H loss from cyclo[CH(O)CHCHCHCHCH]* to the surface, giving cyclo[CCHCHCH(O)CHCH]* + H*, on Mo(110) by RPBE//rev-vdW-DF2 (remark: not checked against measurements) → surface reaction energy ΔE, each adsorbate in its own cell 0.14 eV
the reaction cyclo[C(CHCH)CCCHCH]* + O* → cyclo[C(CHC)CCCHCH]* + OH* on Ru(10-15) by rev-vdW-DF2 (remark: not checked against measurements) → surface reaction energy ΔE, each adsorbate in its own cell 0.16 eV